DFT results

Task: estimate the MPB, on r²SCAN with the gap of HSE06 result for CuInP2Se6 (P-31c) (remark: the shortest wavelength that was tried).
Answer: shortest wavelength with anomalous dispersion in a waveguide 1006 nm

Q: What does MPB, on r²SCAN+rVV10 with the gap of G0W0@r²SCAN give for Be7MgTe8 (C2) (gap: G0W0)?
A: The shortest wavelength with anomalous dispersion in a waveguide is 606 nm.

Task: estimate the MPB, on r²SCAN with the gap of HSE06 result for zinc-blende GaP (remark: the shortest wavelength that was tried).
Answer: shortest wavelength with anomalous dispersion in a waveguide 622 nm

Q: What does MPB, on r²SCAN+rVV10 with the gap of HSE06 give for AsBi2O8Sb (P21)?
A: The shortest wavelength with anomalous dispersion in a waveguide is 597 nm.